{"formula": "Cs5AuO2Se", "sg": "P4/mmm", "xc": "PBEsol", "lowest Γ-point phonon frequency excluding acoustic modes (imaginary reported as negative) [cm-1]": 23.24, "onset of the high-absorption region (α ≥ 10/μm) [eV]": 2.558, "optical reflectivity at a wavelength of 589 nm [%]": 15.60, "589 nm refractive index": 2.304, "imaginary part of the refractive index at 589 nm": 0.052, "193 nm refractive index": 1.525}
{"formula": "Ag2GeS2Te", "sg": "Cmc21", "xc": "MACE-MPA-0 (machine-learned potential)", "lowest Γ-point phonon frequency excluding acoustic modes (imaginary reported as negative) [cm-1]": 29.16}
{"formula": "Li2CaPbCl6", "sg": "R3", "xc": "PET-OMAD-S (machine-learned potential)", "lowest Γ-point phonon frequency excluding acoustic modes (imaginary reported as negative) [cm-1]": 69.01}
{"formula": "Sc8Si", "sg": "I4/mmm", "xc": "MACE-MPA-0 (machine-learned potential)", "lowest Γ-point phonon frequency excluding acoustic modes (imaginary reported as negative) [cm-1]": 88.88}